Simulation summary

O6 Rb2 Se2 Sr1 [R-3m] by r2SCAN meta-GGA → quadrupole coupling size (Sr) 36.0 MHz, highest NQR line (Sr) 6.00 MHz, field gradient Vzz (Se) -32.7 ×10²¹ V/m², field gradient's asymmetry (Se) 0.00, field gradient Vzz (O) 13.6 ×10²¹ V/m², field gradient's asymmetry (O) 0.14
Co2 Nb9 S6 [P-62m] by r2SCAN meta-GGA → mean Bader charge (Co) -1.37 e, mean Bader charge (Nb) 1.05 e, mean Bader charge (S) -1.12 e
Ag1 Au2 Sn3 [Pnma] by r2SCAN meta-GGA → resistivity times mean free path along worst axis 22.8 ×10⁻¹⁶ Ω m²
C2 O6 Pb1 Rb2 [R-3m] by r2SCAN meta-GGA → calculated least direct gap with spin-orbit coupling 3.83 eV